Simulation summary

Task: estimate the DFT-HSE06 result for H-decorated C_Si near the (001) Si–SiO₂ interface (3.8 Å from interface 1 on the Si side) (remark: one site in one model; not checked against measurements).
Answer: reaction energy ΔE for passivation with a reservoir of H₂ molecules (Fermi level in the middle of the silicon band gap, negative when exothermic) 0.34 eV

Task: estimate the DFT-r2SCAN result for oxygen vacancy with incorporated hydrogen near the interface of amorphous SiO₂ on amorphous InGaZnO₄, model 2 (d_int = 5.7 Å (in a-SiO₂, from interface #2)) (remark: one site in one model; the passivant doesn't stay bonded at the defect; its depth differs with its charge; not checked against measurements).
Answer: reaction energy for defect passivation using H₂ molecules as source or sink of atoms, Fermi level at the middle of the amorphous InGaZnO₄ band gap (exothermic negative) -0.94 eV

Task: estimate the DFT-HSE06 result for Al_In + H near the interface of amorphous Al₂O₃ on amorphous In₃GaZn₂O₈ (d_int = 6.6 Å (in a-In₃GaZn₂O₈, from interface #1)) (remark: one site in one model; not checked against measurements).
Answer: reaction energy for defect passivation using H₂ molecules as source or sink of atoms, Fermi level at the middle of the amorphous In₃GaZn₂O₈ band gap (exothermic negative) -2.15 eV